Q: What does N12 give for the (100) face of tetragonal Ca-Zn-In compound Ca4Zn3In (space group I4/mmm) (film thickness 10.4 Å)?
A: The work function is 2.9 eV.

Task: estimate the optB88-vdW result for a (100) film of Sr-Sc-In compound SrScIn (thickness ≈ 7 Å, indices referred to the ordered cell, Al substituted for the outermost In) (remark: doubtful).
Answer: work function 2.6 eV

Q: What does DFT-LDA give for a sheet of ZrReSe4 (space group C2/m) (1 layer)?
A: The work function is 5.5 eV.

Task: estimate the DFT-LDA result for the (11-20) surface of TlCrVI6 (space group P312) (7.1 Å film).
Answer: work function 5.1 eV

Task: estimate the HSE06 hybrid DFT result for the (110) face of tetragonal Ti-Ru compound Ti3Ru2 (space group P4/mmm) (film thickness 6.5 Å).
Answer: work function 4.5 eV

Q: What does DFT (PBEsol) give for the (110) surface of NbW2Mo4 (space group Fmmm) (5.1 Å film)?
A: The work function is 4.2 eV.

Q: What does DFT (PBEsol) give for a (010) film of Pd-Ag compound Pd5Ag (thickness of about 12 Å, with substitution of the outermost Pd by Pt)?
A: The work function is 5.9 eV.

Task: estimate the HSE06 hybrid DFT result for the (11-20) face of trigonal strontium lanthanum platinum arsenide (SrLaPt2As2) (space group P-3m1) (film thickness 4.3 Å).
Answer: work function 3.6 eV